Computed values

formula  space group  case  method  remark  result  experiment
Sc2SbSe  Pmmn, No. 59  -  r²SCAN  -  density of states within about 0.2 eV of the Fermi level 0.436 states/eV per atom  -
YScAuAg  F-43m, No. 216  neutral Sc-on-Au antisite, 32 atoms per supercell, pure elements as reference  SevenNet-l3i5 (machine-learned potential)  -  defect formation energy 1.93 eV  -
ScIrGa  Pnma, No. 62  -  GGA-PBEsol  -  density of states within about 0.4 eV of the Fermi level 0.524 states/eV per atom  -
ceria (cerium(IV) oxide)  -  neutral Zn at an interstitial site, 24-site supercell  PBE0  doubtful: the moment doesn't fit the electron count, so bands are partly filled on this k-mesh  calculated widest gap near the Fermi level 2.678 eV; calculated gap between filled and empty levels 0.000 eV; net spin moment of the cell 1.75 μB; largest spin moment on one atom 0.272 μB  undoped CeO2 (Fm-3m): band gap 3.2 eV (bulk)
Ba3CaMg(0 0 1) surface  Cmcm, No. 63  9.3 Å slab  SCAN+rVV10  doubtful: it includes the strain energy of another functional's geometry  surface energy 0.40 J/m²  -
Sr2PtAl  R3m, No. 160  neutral Al vacancy, 28-site supercell  GGA-PBEsol  -  density of states within about 0.4 eV of the Fermi level 0.770 states/eV per atom  -
K3CuC4N4  R3c  Si substituting for C (2-fold site), 1 in 8  r²SCAN  -  lattice constant a 9.788 Å; lattice constant c 17.06 Å; mean distance from the doped site to its nearest neighbour 1.577 Å; change in volume per atom 3.088 %  -
francium astatide(1 1 0) surface  Pm-3m, No. 221  16.5 Å slab  HSE  -  ionization potential 5.29 eV  -